Compound  Space group  System  Method  Remark  Result
2H-tungsten diselenide  -  Re(W) center, with chemical potentials relative to the elements of 0 eV for Re and 0 eV for W  r2SCAN+rVV10 with HSE06 band edges  not checked against measurements  defect formation energy at the valence band maximum (q = +1) 0.46 eV; defect formation energy at the valence band maximum (q = 0) 1.55 eV; defect formation energy at the valence band maximum (q = -1) 2.96 eV; midgap formation energy 1.22 eV
rhombohedral yttrium oxyfluoride  R-3m  Ta(i) center, with the pure elements as reservoirs  HSE06 hybrid DFT  a lower state may be missing; an unsure finite-size correction; a hybrid suits this metal reservoir poorly; not checked against measurements  defect formation energy at the valence band maximum (q = +5) -11.08 eV
ZrO2 (zirconia)  P42/nmc  Mn(i) center, in the growth that favours it most, with chemical potentials relative to the elements of 0 eV for Mn  r2SCAN with HSE06 band edges  a lower state may be missing; an unsure finite-size correction; not checked against measurements  defect formation energy at the valence band maximum (q = +7) -14.19 eV; defect formation energy at the valence band maximum (q = +6) -13.64 eV; defect formation energy at the valence band maximum (q = +5) -11.65 eV
zinc blende ZnSe  -  Li(Zn) center, in the growth that favours it most, with chemical potentials relative to the elements of -2.15 eV for Li and -1.7 eV for Zn  r2SCAN with HSE06 band edges + a hydrogenic model with r2SCAN's band mass  not checked against measurements  defect formation energy at the valence band maximum (q = 0) 1.09 eV
ZnInGaO4  R3m  Rh on In's site, in the growth that favours it most, with chemical potentials relative to the elements of -0.73 eV for Rh and -2.98 eV for In  r2SCAN with HSE06 band edges  not checked against measurements  defect formation energy at the valence band maximum (q = +2) -1.66 eV; defect formation energy at the valence band maximum (q = +1) -1.11 eV; defect formation energy at the valence band maximum (q = 0) 0.25 eV; midgap formation energy 0.25 eV
sinoite (disilicon dinitride oxide)  -  Li(Si) center, in the growth that favours it most, with chemical potentials relative to the elements of -1.67 eV for Li and -1.6 eV for Si  r2SCAN with HSE06 band edges  not checked against measurements  defect formation energy at the valence band maximum (q = +2) 7.35 eV; defect formation energy at the valence band maximum (q = +1) 7.23 eV; defect formation energy at the valence band maximum (q = 0) 8.56 eV; defect formation energy at the valence band maximum (q = -1) 10.27 eV
Dy2O3  Ia-3  C on O's site, with chemical potentials relative to the elements of 0 eV for C and 0 eV for O  r2SCAN with HSE06 band edges  the guest's 4f shell is frozen; not checked against measurements  defect formation energy at the valence band maximum (q = +3) 0.86 eV; defect formation energy at the valence band maximum (q = +2) 3.30 eV; defect formation energy at the valence band maximum (q = +1) 6.36 eV; defect formation energy at the valence band maximum (q = 0) 9.23 eV; defect formation energy at the valence band maximum (q = -1) 12.66 eV; defect formation energy at the valence band maximum (q = -2) 16.84 eV
h-BN  P63/mmc  Pb on B's site, in the growth that favours it most, with chemical potentials relative to the elements of 0 eV for Pb and -1.77 eV for B  r2SCAN+rVV10 with HSE06 band edges  not converged with the cell's size; an unsure finite-size correction; not checked against measurements  defect formation energy at the valence band maximum (q = -3) 21.07 eV
YAG (Y3Al5O12)  Ia-3d  Ni on Al's site, on the 16a site with 6 O neighbours at a mean 1.92 Å, in the growth that favours it most, with chemical potentials relative to the elements of -1.31 eV for Ni and -6.84 eV for Al  r2SCAN with HSE06 band edges  an unsure finite-size correction; not checked against measurements  defect formation energy at the valence band maximum (q = -3) 16.76 eV
zinc blende Ge0.5Si0.5  -  La(Si) center, in the growth that favours it most, with chemical potentials relative to the elements of -2.26 eV for La and 0 eV for Si  r2SCAN with HSE06 band edges  not converged with the cell's size; the defect may not keep this charge in a larger cell; not checked against measurements  defect formation energy at the valence band maximum (q = -2) 6.48 eV
CaF2  Fm-3m  Si on F's site, in the growth that favours it most, with chemical potentials relative to the elements of -0.08 eV for Si and -5.8 eV for F  r2SCAN with HSE06 band edges  not checked against measurements  defect formation energy at the valence band maximum (q = +2) -5.77 eV; defect formation energy at the valence band maximum (q = +1) -0.04 eV; defect formation energy at the valence band maximum (q = 0) 6.66 eV; defect formation energy at the valence band maximum (q = -1) 13.41 eV; defect formation energy at the valence band maximum (q = -2) 21.16 eV; defect formation energy at the valence band maximum (q = -3) 29.19 eV
beta-silicon nitride  -  As(i) center, in the growth that favours it most, with chemical potentials relative to the elements of 0 eV for As  r2SCAN with HSE06 band edges  a lower state may be missing; an unsure finite-size correction; not checked against measurements  defect formation energy at the valence band maximum (q = +3) 1.50 eV
4H-silicon carbide  -  Sr(C) center, on the 2a site with 4 Si neighbours at a mean 1.89 Å, in the growth that favours it most, with chemical potentials relative to the elements of -0.88 eV for Sr and -0.41 eV for C  r2SCAN with HSE06 band edges  a lower state may be missing; not converged with the cell's size; not checked against measurements  defect formation energy at the valence band maximum (q = +2) 8.16 eV; defect formation energy at the valence band maximum (q = +1) 10.18 eV
corundum-type gallium oxide  -  P(Ga) center, in the growth that favours it most, with chemical potentials relative to the elements of -0.71 eV for P and -0.34 eV for Ga  r2SCAN with HSE06 band edges  not checked against measurements  defect formation energy at the valence band maximum (q = +2) -4.32 eV; defect formation energy at the valence band maximum (q = 0) 4.28 eV; midgap formation energy 0.32 eV
rutile titanium dioxide  -  Sb(Ti) center, in the growth that favours it most, with chemical potentials relative to the elements of -0.57 eV for Sb and -6.03 eV for Ti  r2SCAN with HSE06 band edges + a polaron self-interaction correction  not checked against measurements  defect formation energy at the valence band maximum (q = 0) 0.76 eV
cubic zinc telluride  -  N(Te) center, in the growth that favours it most, with chemical potentials relative to the elements of -1.03 eV for N and -1.07 eV for Te  r2SCAN+rVV10 with HSE06 band edges  not checked against measurements  defect formation energy at the valence band maximum (q = -1) 2.85 eV; defect formation energy at the valence band maximum (q = -2) 5.44 eV; midgap formation energy 1.68 eV
ZrSiO4 (zirconium silicate)  I41/amd  Gd(Zr) center, in the growth that favours it most, with chemical potentials relative to the elements of -8.32 eV for Gd and -9.29 eV for Zr  r2SCAN with HSE06 band edges  the guest's 4f shell is frozen; not checked against measurements  defect formation energy at the valence band maximum (q = +1) 2.56 eV; defect formation energy at the valence band maximum (q = -1) 3.12 eV; midgap formation energy -0.10 eV
silicon-I  -  P(Si) center, in the growth that favours it most, with chemical potentials relative to the elements of -0.36 eV for P and 0 eV for Si  r2SCAN with HSE06 band edges + a hydrogenic model with r2SCAN's band mass  not checked against measurements  defect formation energy at the valence band maximum (q = 0) 0.81 eV
Ta3N5  Cmcm  Ni on Ta's site, on the 8f site with 6 N neighbours at a mean 2.09 Å, with chemical potentials relative to the elements of 0 eV for Ni and -1.68 eV for Ta  r2SCAN with HSE06 band edges  not checked against measurements  defect formation energy at the valence band maximum (q = -1) 6.37 eV; defect formation energy at the valence band maximum (q = -2) 7.48 eV; defect formation energy at the valence band maximum (q = -3) 8.86 eV; defect formation energy at the valence band maximum (q = -4) 11.77 eV; midgap formation energy 5.21 eV
wurtzite aluminum nitride  P63mc  W(i) center, in the growth that favours it most, with chemical potentials relative to the elements of 0 eV for W  r2SCAN with HSE06 band edges  a lower state may be missing; an unsure finite-size correction; not checked against measurements  defect formation energy at the valence band maximum (q = +3) 2.73 eV; defect formation energy at the valence band maximum (q = +2) 4.93 eV; midgap formation energy 10.53 eV
wurtzite cadmium selenide  P63mc  Cu(i) center, in the growth that favours it most, with chemical potentials relative to the elements of 0 eV for Cu  r2SCAN+rVV10 with HSE06 band edges + a hydrogenic model with r2SCAN's band mass  a lower state may be missing; not checked against measurements  defect formation energy at the valence band maximum (q = 0) 1.45 eV
cubic scandium oxide  -  As(i) center, in the growth that favours it most, with chemical potentials relative to the elements of 0 eV for As  r2SCAN with HSE06 band edges  a lower state may be missing; an unsure finite-size correction; not checked against measurements  defect formation energy at the valence band maximum (q = +5) -5.72 eV; defect formation energy at the valence band maximum (q = +4) -3.91 eV; defect formation energy at the valence band maximum (q = +3) -3.11 eV
HfO2 (hafnium oxide)  Pca21  Cu(Hf) center, with the pure elements as reservoirs  HSE06 hybrid DFT  a hybrid suits this metal reservoir poorly; not checked against measurements  defect formation energy at the valence band maximum (q = -2) 14.88 eV; defect formation energy at the valence band maximum (q = -3) 19.06 eV
ordered ZnSe0.25S0.75  P-43m  As(Se) center, an ordered alloy, in the growth that favours it most, with chemical potentials relative to the elements of -0.22 eV for As and -1.48 eV for Se  r2SCAN with HSE06 band edges + a polaron self-interaction correction  not checked against measurements  defect formation energy at the valence band maximum (q = 0) 1.14 eV